{"compound": "4H-silicon carbide", "system": "native carbon interstitial complexed with an oxygen interstitial (Cᵢ–Oᵢ), 4H polytype, charge 0, C1 symmetry, local vibrational mode: the 4th highest of 6", "method": "r2SCAN", "remark": "may lie within the host's longitudinal optical band", "isotope shift of the harmonic wavenumber (¹³C in place of ¹²C at the defect's C) [cm-1]": -4.6}
{"compound": "monoclinic hafnium oxide", "space_group": "P2₁/c", "system": "silicon substituting for hafnium complexed with a native oxygen interstitial (Si_Hf–Oᵢ), charge -2, at a 3-fold site of O, C1 symmetry, local vibrational mode: the 3rd highest of 3", "method": "r2SCAN", "remark": "its lab check passed, but had no case like this; may lie within the host's longitudinal optical band", "isotope shift of the harmonic wavenumber (³⁰Si in place of ²⁸Si at the defect's Si) [cm-1]": -6.2}
{"compound": "alpha-quartz silica", "system": "boron substituting for silicon complexed with a fluorine interstitial (B_Si–Fᵢ), charge -1, C1 symmetry, local vibrational mode: the 3rd highest of 4, in a phonon gap", "method": "r2SCAN", "remark": "its lab check passed, but had no case like this", "isotope shift of the harmonic wavenumber (¹⁰B in place of ¹¹B at the defect's B) [cm-1]": 7.7}
{"compound": "diamond cubic silicon", "space_group": "Fd3̄m", "system": "carbon interstitial complexed with a carbon interstitial (Cᵢ–Cᵢ), charge -1, C2h symmetry, local vibrational mode: the 3rd highest of 5", "method": "r2SCAN", "isotope shift of the harmonic wavenumber (¹³C in place of ¹²C at both of the defect's C) [cm-1]": -21.6, "isotope shift of the harmonic wavenumber (³⁰Si in place of ²⁸Si at a Si 1.79 Å from the defect's C) [cm-1]": -4.7}